First-principles data

rhombohedral AuBa2P (space group R-3m); PBEsol+D3; formation energy: -0.82 eV/atom
tetragonal Ge2TaZn (space group P4/mmm); MS1; formation energy: 0.09 eV/atom
tetragonal Au2HfZr3 (space group P4mm); BEEF-vdW; formation energy: -0.39 eV/atom
TaCuNi (space group P63/mmc); LAK; formation energy: 0.01 eV/atom